Calculated properties

According to HSE06, the Sn–Mg complex (Sn(C)–Mg(C)) in carbon (No. 227) (charge +1, spin 1/2, about Cs symmetry, nucleus: C with 3 C at 1.49 to 1.61 Å, 1 Mg at 1.85 Å and 1 Sn at 2.31 Å, 3.09 Å from the atom with the most spin) has a principal ¹³C hyperfine value (smallest in size) of -9.79 MHz, a principal ¹³C hyperfine value (middle in size) of -10.3 MHz, a principal ¹³C hyperfine value (largest in size) of -14.9 MHz and a core-polarization part of the isotropic ¹³C hyperfine coupling of 1.61 MHz.